First-principles data

* amorphous Al2O3 bearing 7.2 OH groups per square nanometer, S atom (bonded to O and Al of the surface; accepting an H bond from O) of reacted atomic S (turned into HOS (with OH from the slab, on Al)), adsorbed at an areal density of 0.90/nm²: r2SCAN on r2SCAN+rVV10 geometries (remark: one small patch, and a learned potential made the glass; the surface is metastable, as it has a lower form; other products may be lower; less sure, as electrons probably drifted into a level that the hole pulls down) Bader charge on S in the core-hole state, including the charge of the hole 0.09 e, Bader electrons gained by the adsorbate upon core-hole creation (overestimates the charge transfer) 0.65
* monoclinic HfO2 (P21/c), S on O's site next to interstitial F, charge -1, on the O site with 3 Hf at 2.04 to 2.14 Å, atom: S with 4 Hf at 2.41 to 2.73 Å, 1 F at 2.61 Å and 9 O at 2.61 to 3.06 Å, part of the defect: r2SCAN ground-state q_Bader(S) -1.10 e
* pristine TiN (100) facet, S atom (bonded to 3 O and C) of intact adsorbed MeSO3H, adsorbed at an areal density of 0.86/nm²: r2SCAN on r2SCAN+rVV10 geometries (remark: at best metastable, as a reacted form is lower) Bader atomic charge q(S) in the electronic ground state 3.10 e, Bader charge on S in the core-hole state, including the charge of the hole 2.10 e, Bader electrons gained by the adsorbate upon core-hole creation (overestimates the charge transfer) 0.91
* alpha-quartz SiO2 (P3221), Mg on Si's site next to S on O's site, charge +2, atom: S with 2 O at 1.60 to 1.61 Å and 1 Si at 2.45 Å, part of the defect: r2SCAN ground-state q_Bader(S) 1.24 e
* clean Mo(110), S atom (in C6H5S; bonded to C, and to 3 Mo of the surface) of reacted PhSH (split into C6H5S (on Mo) and H (on Mo)), adsorbed at an areal density of 0.89/nm²: r2SCAN on r2SCAN+rVV10 geometries (remark: other products may be lower) Bader atomic charge q(S) in the electronic ground state -0.47 e, Bader charge on S in the core-hole state, including the charge of the hole -0.42 e, Bader electrons gained by the adsorbate upon core-hole creation (overestimates the charge transfer) 0.82
* bixbyite In2O3 (Ia-3), S on O's site, charge +2, atom: S with 1 O at 1.68 Å and 3 In at 2.37 to 2.63 Å, part of the defect: r2SCAN ground-state q_Bader(S) -0.06 e
* hydroxylated m-ZrO2(-111) slab with 4.5 bridge-bonded OH per nm² of surface, S atom (in C2H5S; bonded to C, and to Zr of the surface; accepting 2 H bonds from O) of reacted EtSH (split into C2H5S (on Zr) and H (on O)), adsorbed at an areal density of 0.75/nm²: r2SCAN on r2SCAN+rVV10 geometries (remark: other products may be lower) Bader atomic charge q(S) in the electronic ground state -0.61 e, Bader charge on S in the core-hole state, including the charge of the hole -0.34 e, Bader electrons gained by the adsorbate upon core-hole creation (overestimates the charge transfer) 0.31